First-principles data

Task: estimate the r2SCAN+rVV10 result for hexagonal Sc$_{3}$Zr$_{4}$S$_{7}$ in P$\bar{6}$, #174.
Answer: E$_{form}$ -1.9 eV per atom

Q: What does r2SCAN+rVV10 give for trigonal MnV$_{5}$Te$_{6}$ in P$\bar{3}$1m, #162?
A: The E$_{form}$ is -0.6 eV per atom.

Q: What does r2SCAN+rVV10 give for tetragonal CrCl$_{2}$ in I4$_{1}$/a, #88?
A: The E$_{form}$ is -1.4 eV per atom.
In experiments on CrCl2 (Pnnm), the formation enthalpy is -97 kcal/mol (298 K).

Task: estimate the r2SCAN result for InZr2TiN5 in P63/mmc.
Answer: E$_{form}$ -1.2 eV per atom

Task: estimate the r2SCAN+U result for orthorhombic LaLuCu$_{2}$O$_{6}$ in Pmn2$_{1}$, #31.
Answer: E$_{form}$ -2.2 eV per atom

Task: estimate the r2SCAN result for hexagonal Nb$_{3}$N$_{2}$ in P6$_{3}$22, #182.
Answer: E$_{form}$ -1.1 eV per atom

Q: What does r2SCAN give for orthorhombic Co$_{2}$Hf$_{2}$NbN$_{5}$ in Cmc2$_{1}$, #36?
A: The E$_{form}$ is -1.1 eV per atom.

Task: estimate the r2SCAN result for orthorhombic BaY$_{2}$SnSe$_{6}$ in Ima2, #46.
Answer: E$_{form}$ -1.7 eV per atom

Q: What does r2SCAN give for tetragonal BaTa$_{3}$Zn$_{5}$ in I4/mmm, #139?
A: The E$_{form}$ is -0.1 eV per atom.

Task: estimate the r2SCAN result for orthorhombic ZnIn$_{2}$As$_{2}$Te in Pmn2$_{1}$, #31.
Answer: E$_{form}$ -0.4 eV per atom

Q: What does r2SCAN+U+rVV10 give for trigonal CrSn$_{2}$O$_{6}$ in P$\bar{3}$1m, #162?
A: The E$_{form}$ is -1.8 eV per atom.

Task: estimate the r2SCAN result for tetragonal LaMnCo$_{8}$Si$_{4}$ in I4/mcm, #140.
Answer: E$_{form}$ -0.4 eV per atom

Task: estimate the r2SCAN+rVV10 result for GeWTe3 in P2/m.
Answer: E$_{form}$ 0.1 eV per atom

Task: estimate the r2SCAN+U result for monoclinic RhVOF$_{4}$ in Cc, #9.
Answer: E$_{form}$ -2.4 eV per atom

Q: What does r2SCAN+rVV10 give for trigonal Mn$_{3}$AlAs$_{3}$ in P3m1, #156?
A: The E$_{form}$ is -0.4 eV per atom.

Task: estimate the r2SCAN+rVV10 result for orthorhombic Nb$_{3}$InBi in Cmce, #64.
Answer: E$_{form}$ -0.1 eV per atom